Simulation summary

According to r²SCAN+D3(BJ), TiBr2Cl2 (C2) has a mixing enthalpy with respect to C2/c TiCl4 and C2/c TiBr4 of 3.404 meV/atom.